First-principles data

When Sc6Rh5Sn (Immm) is calculated with DFT-r2SCAN, the unscreened Drude ħω_p is 3.68 eV, the lowest plasmon energy is 12.76 eV, the localised surface plasmon Q factor (−ε1/ε2) for 633 nm light is 0.43, the solar absorptance αs (opaque) is 41 %, the fraction of daylight transmitted by a 10-nm-thick film is 51 % and the bandwidth of hyperbolic dispersion is 0.00 eV.

We ran DFT-r2SCAN on Ni8ScZr3 (#160) and found that its 3d-projected electron count per Sc site in the occupied bands is 1.9, its centroid of the occupied Sc 3d PDOS (EF = 0) is -2.46 eV, its 4d-projected electron count per Zr site in the occupied bands is 3.2, its centroid of the occupied Zr 4d PDOS (EF = 0) is -2.70 eV, its 3d-projected electron count per Ni site in the occupied bands is 8.8 and its centroid of the occupied Ni 3d PDOS (EF = 0) is -2.30 eV.

When AgPtSr4 (#15) is calculated with DFT-r2SCAN, the theoretical bandgap energy is 0.00 eV.

When Ag2PbMnF8 (P2/m) is calculated with r²SCAN+U, the formation energy is -2.10 eV/atom.

We ran DFT-r2SCAN on AlMnPdRh (#119) and found that its volume is 14.0 Å³ per atom.

We ran r²SCAN+rVV10 on C16H18N2S2 (#14) and found that its 3p-projected electron count per S site in the occupied bands is 3.7 and its centre of gravity of the occupied S 3p states with respect to the top of the valence band is -3.09 eV.

When PdRhSn2Sr (#129) is calculated with DFT-r2SCAN, the 5p-projected electron count per Sn site in the occupied bands is 2.9 and the centroid of the occupied Sn 5p PDOS (EF = 0) is -2.91 eV.

When the 193Ir Mössbauer spectrum of Ir2Ni3Pt2 (#12) is calculated with DFT-r2SCAN, the δ(Ir) relative to metallic Ir is 0.07 mm/s.